DFT results

1. SiSeS (P21/c): r2SCAN+rVV10 rms displacement of Si along the a axis at 298 K 0.154 Å, √⟨u_b²⟩ of Si at 298 K 0.136 Å, root-mean-square displacement of silicon along the c axis at 298 K 0.112 Å, rms displacement of Se along the a axis at 298 K 0.174 Å, √⟨u_b²⟩ of Se at 298 K 0.150 Å, root-mean-square displacement of selenium along the c axis at 298 K 0.116 Å
2. Cu1 Hf1 Rb1 S1 Se2 (Cmcm, No. 63): r2SCAN meta-GGA rms displacement of Rb along the a axis at 298 K 0.134 Å, √⟨u_b²⟩ of Rb at 298 K 0.132 Å, root-mean-square displacement of rubidium along the c axis at 298 K 0.136 Å, rms displacement of Cu along the a axis at 298 K 0.130 Å, √⟨u_b²⟩ of Cu at 298 K 0.125 Å, root-mean-square displacement of copper along the c axis at 298 K 0.107 Å
3. Br1 Cs1 F1 (I4/mmm, No. 139): r2SCAN+rVV10 root-mean-square displacement of cesium along the c axis at 298 K 0.155 Å, rms vibrational amplitude of cesium in a direction perpendicular to c at 298 K 0.157 Å, root-mean-square displacement of bromine along the c axis at 298 K 0.162 Å, rms vibrational amplitude of bromine in a direction perpendicular to c at 298 K 0.164 Å, root-mean-square displacement of fluorine along the c axis at 298 K 0.154 Å, rms vibrational amplitude of fluorine in a direction perpendicular to c at 298 K 0.177 Å
4. CaZnNiF6 (P42nm): r2SCAN+U root-mean-square displacement of calcium along the c axis at 298 K 0.085 Å, rms vibrational amplitude of calcium in a direction perpendicular to c at 298 K 0.102 Å, root-mean-square displacement of zinc along the c axis at 298 K 0.079 Å, rms vibrational amplitude of zinc in a direction perpendicular to c at 298 K 0.092 Å, root-mean-square displacement of nickel along the c axis at 298 K 0.076 Å, rms vibrational amplitude of nickel in a direction perpendicular to c at 298 K 0.084 Å
5. Ba2 Cu1 O4 Sc1 (P4/mmm, No. 123): r2SCAN meta-GGA root-mean-square displacement of oxygen along the c axis at 298 K 0.095 Å, rms vibrational amplitude of oxygen in a direction perpendicular to c at 298 K 0.109 Å
6. ordered Hf0.25Ti0.75O2 (P-1, No. 2): r2SCAN meta-GGA rms displacement of O along the a axis at 298 K 0.073 Å, √⟨u_b²⟩ of O at 298 K 0.077 Å, root-mean-square displacement of oxygen along the c axis at 298 K 0.078 Å
7. Cu3 Nb1 Se3 Te1 (R3m, No. 160): r2SCAN meta-GGA root-mean-square displacement of selenium along the c axis at 298 K 0.103 Å, rms vibrational amplitude of selenium in a direction perpendicular to c at 298 K 0.100 Å
8. Ir1 Sb2 (P21/c, No. 14): r2SCAN meta-GGA rms displacement of Ir along the a axis at 298 K 0.058 Å, √⟨u_b²⟩ of Ir at 298 K 0.056 Å, root-mean-square displacement of iridium along the c axis at 298 K 0.057 Å, rms displacement of Sb along the a axis at 298 K 0.064 Å, √⟨u_b²⟩ of Sb at 298 K 0.062 Å, root-mean-square displacement of antimony along the c axis at 298 K 0.063 Å
9. K2Mn(SO4)2·2H2O (P-1, No. 2): r2SCAN+U rms displacement of O along the a axis at 298 K 0.134 Å, √⟨u_b²⟩ of O at 298 K 0.139 Å, root-mean-square displacement of oxygen along the c axis at 298 K 0.130 Å
10. Au1 Gd3 O6 (P-1, No. 2): r2SCAN meta-GGA rms displacement of Gd along the a axis at 298 K 0.064 Å, √⟨u_b²⟩ of Gd at 298 K 0.084 Å, root-mean-square displacement of gadolinium along the c axis at 298 K 0.102 Å, rms displacement of Au along the a axis at 298 K 0.066 Å, √⟨u_b²⟩ of Au at 298 K 0.059 Å, root-mean-square displacement of gold along the c axis at 298 K 0.063 Å
11. Al1 As3 Ca3 (Pnma, No. 62): r2SCAN meta-GGA rms displacement of Ca along the a axis at 298 K 0.104 Å, √⟨u_b²⟩ of Ca at 298 K 0.099 Å, root-mean-square displacement of calcium along the c axis at 298 K 0.105 Å, rms displacement of Al along the a axis at 298 K 0.093 Å, √⟨u_b²⟩ of Al at 298 K 0.088 Å, root-mean-square displacement of aluminum along the c axis at 298 K 0.092 Å
12. Al1 Ta1 Ti1 (P63/mmc, No. 194): r2SCAN meta-GGA root-mean-square displacement of titanium along the c axis at 298 K 0.071 Å, rms vibrational amplitude of titanium in a direction perpendicular to c at 298 K 0.063 Å, root-mean-square displacement of tantalum along the c axis at 298 K 0.056 Å, rms vibrational amplitude of tantalum in a direction perpendicular to c at 298 K 0.057 Å, root-mean-square displacement of aluminum along the c axis at 298 K 0.073 Å, rms vibrational amplitude of aluminum in a direction perpendicular to c at 298 K 0.069 Å
13. S3 Sc2 (Pnma, No. 62): r2SCAN meta-GGA rms displacement of Sc along the a axis at 298 K 0.082 Å, √⟨u_b²⟩ of Sc at 298 K 0.107 Å, root-mean-square displacement of scandium along the c axis at 298 K 0.095 Å, rms displacement of S along the a axis at 298 K 0.086 Å, √⟨u_b²⟩ of S at 298 K 0.107 Å, root-mean-square displacement of sulfur along the c axis at 298 K 0.093 Å
14. Cr2 In2 Mn1 S6 (C2/m, No. 12): r2SCAN meta-GGA rms displacement of Mn along the a axis at 298 K 0.108 Å, √⟨u_b²⟩ of Mn at 298 K 0.097 Å, root-mean-square displacement of manganese along the c axis at 298 K 0.099 Å, rms displacement of In along the a axis at 298 K 0.099 Å, √⟨u_b²⟩ of In at 298 K 0.101 Å, root-mean-square displacement of indium along the c axis at 298 K 0.090 Å
15. Ca1 K2 Se4 Zr1 (P2/m, No. 10): r2SCAN+rVV10 rms displacement of Zr along the a axis at 298 K 0.092 Å, √⟨u_b²⟩ of Zr at 298 K 0.096 Å, root-mean-square displacement of zirconium along the c axis at 298 K 0.097 Å, rms displacement of Se along the a axis at 298 K 0.094 Å, √⟨u_b²⟩ of Se at 298 K 0.094 Å, root-mean-square displacement of selenium along the c axis at 298 K 0.094 Å
16. C16H12N2O2 (P-1, No. 2): r2SCAN+rVV10 rms displacement of O along the a axis at 298 K 0.166 Å, √⟨u_b²⟩ of O at 298 K 0.174 Å, root-mean-square displacement of oxygen along the c axis at 298 K 0.174 Å, rms displacement of N along the a axis at 298 K 0.154 Å, √⟨u_b²⟩ of N at 298 K 0.145 Å, root-mean-square displacement of nitrogen along the c axis at 298 K 0.140 Å
17. ordered Hg0.25Cd0.75Te (P-4m2, No. 115): r2SCAN+rVV10 root-mean-square displacement of mercury along the c axis at 298 K 0.215 Å, rms vibrational amplitude of mercury in a direction perpendicular to c at 298 K 0.193 Å, root-mean-square displacement of cadmium along the c axis at 298 K 0.160 Å, rms vibrational amplitude of cadmium in a direction perpendicular to c at 298 K 0.160 Å, root-mean-square displacement of tellurium along the c axis at 298 K 0.141 Å, rms vibrational amplitude of tellurium in a direction perpendicular to c at 298 K 0.140 Å
18. BaMn(CO3)F2 (P63/m): r2SCAN+U root-mean-square displacement of barium along the c axis at 298 K 0.094 Å, rms vibrational amplitude of barium in a direction perpendicular to c at 298 K 0.105 Å, root-mean-square displacement of manganese along the c axis at 298 K 0.094 Å, rms vibrational amplitude of manganese in a direction perpendicular to c at 298 K 0.106 Å, root-mean-square displacement of carbon along the c axis at 298 K 0.102 Å, rms vibrational amplitude of carbon in a direction perpendicular to c at 298 K 0.085 Å
19. BaCaSbF7 (P21/c): r2SCAN meta-GGA rms displacement of Ba along the a axis at 298 K 0.126 Å, √⟨u_b²⟩ of Ba at 298 K 0.118 Å, root-mean-square displacement of barium along the c axis at 298 K 0.125 Å, rms displacement of Ca along the a axis at 298 K 0.112 Å, √⟨u_b²⟩ of Ca at 298 K 0.112 Å, root-mean-square displacement of calcium along the c axis at 298 K 0.111 Å
20. wolframite-type ScNbO4: r2SCAN meta-GGA rms displacement of O along the a axis at 298 K 0.078 Å, √⟨u_b²⟩ of O at 298 K 0.079 Å, root-mean-square displacement of oxygen along the c axis at 298 K 0.078 Å
21. Mo1 O6 Sr2 W1 (P21/c, No. 14): r2SCAN+U rms displacement of Mo along the a axis at 298 K 0.053 Å, √⟨u_b²⟩ of Mo at 298 K 0.053 Å, root-mean-square displacement of molybdenum along the c axis at 298 K 0.052 Å, rms displacement of O along the a axis at 298 K 0.085 Å, √⟨u_b²⟩ of O at 298 K 0.090 Å, root-mean-square displacement of oxygen along the c axis at 298 K 0.086 Å
22. Mg1 Mn5 Se6 (C2/m, No. 12): r2SCAN meta-GGA rms displacement of Mg along the a axis at 298 K 0.109 Å, √⟨u_b²⟩ of Mg at 298 K 0.109 Å, root-mean-square displacement of magnesium along the c axis at 298 K 0.109 Å, rms displacement of Mn along the a axis at 298 K 0.112 Å, √⟨u_b²⟩ of Mn at 298 K 0.115 Å, root-mean-square displacement of manganese along the c axis at 298 K 0.113 Å
23. Cu1 Ge1 P1 S1 (R3m, No. 160): r2SCAN meta-GGA root-mean-square displacement of sulfur along the c axis at 298 K 0.082 Å, rms vibrational amplitude of sulfur in a direction perpendicular to c at 298 K 0.093 Å
24. MnTi(BO3)2 (R-3): r2SCAN+U root-mean-square displacement of oxygen along the c axis at 298 K 0.086 Å, rms vibrational amplitude of oxygen in a direction perpendicular to c at 298 K 0.068 Å
25. As1 Mg1 O6 Pt1 (P-31c, No. 163): r2SCAN meta-GGA root-mean-square displacement of oxygen along the c axis at 298 K 0.076 Å, rms vibrational amplitude of oxygen in a direction perpendicular to c at 298 K 0.069 Å
26. MgCdSn2P4 (I-4): r2SCAN+rVV10 root-mean-square displacement of magnesium along the c axis at 298 K 0.116 Å, rms vibrational amplitude of magnesium in a direction perpendicular to c at 298 K 0.111 Å, root-mean-square displacement of cadmium along the c axis at 298 K 0.122 Å, rms vibrational amplitude of cadmium in a direction perpendicular to c at 298 K 0.117 Å, root-mean-square displacement of tin along the c axis at 298 K 0.094 Å, rms vibrational amplitude of tin in a direction perpendicular to c at 298 K 0.097 Å
27. BaGe3 (P63/mmc): r2SCAN meta-GGA root-mean-square displacement of barium along the c axis at 298 K 0.136 Å, rms vibrational amplitude of barium in a direction perpendicular to c at 298 K 0.101 Å, root-mean-square displacement of germanium along the c axis at 298 K 0.140 Å, rms vibrational amplitude of germanium in a direction perpendicular to c at 298 K 0.105 Å
28. ordered Ga0.25Al0.75N (Cm, No. 8): r2SCAN meta-GGA rms displacement of Ga along the a axis at 298 K 0.056 Å, √⟨u_b²⟩ of Ga at 298 K 0.055 Å, root-mean-square displacement of gallium along the c axis at 298 K 0.055 Å, rms displacement of Al along the a axis at 298 K 0.057 Å, √⟨u_b²⟩ of Al at 298 K 0.055 Å, root-mean-square displacement of aluminum along the c axis at 298 K 0.055 Å
29. Fe1 Na1 O8 Se2 (C2/m, No. 12): r2SCAN+U rms displacement of Na along the a axis at 298 K 0.146 Å, √⟨u_b²⟩ of Na at 298 K 0.187 Å, root-mean-square displacement of sodium along the c axis at 298 K 0.118 Å, rms displacement of Fe along the a axis at 298 K 0.095 Å, √⟨u_b²⟩ of Fe at 298 K 0.081 Å, root-mean-square displacement of iron along the c axis at 298 K 0.095 Å
30. Cl1 N1 Th1 (P4/nmm, No. 129): r2SCAN meta-GGA root-mean-square displacement of thorium along the c axis at 298 K 0.071 Å, rms vibrational amplitude of thorium in a direction perpendicular to c at 298 K 0.064 Å, root-mean-square displacement of nitrogen along the c axis at 298 K 0.088 Å, rms vibrational amplitude of nitrogen in a direction perpendicular to c at 298 K 0.069 Å, root-mean-square displacement of chlorine along the c axis at 298 K 0.097 Å, rms vibrational amplitude of chlorine in a direction perpendicular to c at 298 K 0.118 Å
31. Ba1 Ca1 Fe1 N2 (C2/m, No. 12): r2SCAN meta-GGA rms displacement of Fe along the a axis at 298 K 0.078 Å, √⟨u_b²⟩ of Fe at 298 K 0.094 Å, root-mean-square displacement of iron along the c axis at 298 K 0.093 Å, rms displacement of N along the a axis at 298 K 0.090 Å, √⟨u_b²⟩ of N at 298 K 0.109 Å, root-mean-square displacement of nitrogen along the c axis at 298 K 0.102 Å
32. Ba4FeTi2O10 (Cmce): r2SCAN+U rms displacement of Ba along the a axis at 298 K 0.081 Å, √⟨u_b²⟩ of Ba at 298 K 0.079 Å, root-mean-square displacement of barium along the c axis at 298 K 0.100 Å, rms displacement of Fe along the a axis at 298 K 0.062 Å, √⟨u_b²⟩ of Fe at 298 K 0.068 Å, root-mean-square displacement of iron along the c axis at 298 K 0.065 Å